tetragonal AuZn2 (No. 139) by r2SCAN → E_p,mid/E_p,max of the three principal plasma energies 1, α_sol (flat surface) 21 %, daylight transmittance at a film thickness of 10 nm 34 %, Q_LSP (−ε′/ε″) at 633 nm 2.10, reflectivity at 633 nm 83 %, polarised reflectance contrast ΔR at 633 nm 9 points
murdochite-type Ni6MnO8 by r2SCAN+DMFT at 600 K with no U on the anions, paramagnetic, at long wavelengths → long-wavelength refractive index from DMFT 2.04
perovskite TbGaO3 by Boltzmann equation in the hybrid HSE06 → κ_C/(κ_P + κ_C) at 300 K (phonon BTE, HSE06) 7.77 %, ratio of largest to smallest principal lattice thermal conductivity at 300 K from the phonon Boltzmann equation at the HSE06 level 1.13, lowest directional lattice thermal conductivity at 300 K from the Boltzmann transport equation with HSE06 6.18 W m⁻¹ K⁻¹, mean relative phonon linewidth at 300 K (BTE, HSE06) 2.33 %, κ_l,avg (HSE06, T = 300 K) 6.69 W m⁻¹ K⁻¹
tetragonal BeAl2S4 (No. 82) by HSE06 → theoretical minimum direct energy gap 3.96 eV
monoclinic ZnGa2TeSe3 (No. 10), wavelength: 980, thickness: 1500, diameter: 30, bias: 3, gap: HSE06, bands: semilocal by HSE06, with r2SCAN's spin-orbit correction → theoretical bandgap of the photodiode absorber 1.13 eV
DyWB4 (Pbam) by r2SCAN → lattice contribution to the thermal conductivity along a at 300 K (Boltzmann transport, r2SCAN functional) 37.01 W m⁻¹ K⁻¹, κ_ph(300 K) parallel to b from the Peierls–Boltzmann equation at the r²SCAN level 32.86 W m⁻¹ K⁻¹, c-axis κ_lat at 300 K from first-principles Boltzmann transport (r²SCAN) 44.66 W m⁻¹ K⁻¹, phonon MFP at 50% of cumulative κ_L at 300 K from the Boltzmann transport equation with r2SCAN 244.6 nm, κ_L (avg., isotopically pure, 300 K, r2SCAN-BTE) 41.49 W m⁻¹ K⁻¹, 4ph scattering rate Γ_4ph normalised by the total rate for heat-carrying modes at 300 K (BTE with r2SCAN force constants) 2.2 %
orthorhombic Ni3Sn2 (No. 62) by r2SCAN → theoretical density 9.25 g/cc, formation energy ΔE_cp relative to the most competing phases -15 meV per atom, cohesive energy of the solid 4.31 eV atom⁻¹, density of states at the Fermi level 0.58 per eV per atom
rhombohedral Ca2Ni5Cu12 (No. 166) by r2SCAN → highest Γ-point phonon frequency without LO–TO splitting 317 cm⁻¹, frequency of the lowest-lying optical mode 78 cm⁻¹, in-phase vibration frequency of Ca and its periodic replicas 183 cm⁻¹
orthorhombic Ba2ZnSe3(111) (No. 62) by r2SCAN+rVV10 → specific surface energy 0.6 J m-2
ThRe2Al2B (P4/mmm) by r2SCAN → cell volume per atom 17 Å³ per atom
rhombohedral Y2PS (No. 166), spin-orbit: if heavy by r2SCAN with the coupling to phonons → electronic heat capacity coefficient calculated with r2SCAN, after any correction for spin-orbit interaction 3.79 mJ/(mol K²)
Ge2ON2 (Cmc21), temperature: 300, grain: 20 by r2SCAN → largest eigenvalue of κ_lat (r2SCAN, phonon BTE, T = 300 K) 49.69 W m⁻¹ K⁻¹, κ_L (avg., isotopically pure, 300 K, r2SCAN-BTE) 44.31 W m⁻¹ K⁻¹, 4ph scattering rate Γ_4ph normalised by the total rate for heat-carrying modes at 300 K (BTE with r2SCAN force constants) 7.7 %, phonon MFP at 50% of cumulative κ_L at 300 K from the Boltzmann transport equation with r2SCAN 224.0 nm, lattice contribution to the thermal conductivity along a at 300 K (Boltzmann transport, r2SCAN functional) 31.50 W m⁻¹ K⁻¹, κ_ph(300 K) parallel to b from the Peierls–Boltzmann equation at the r²SCAN level 45.32 W m⁻¹ K⁻¹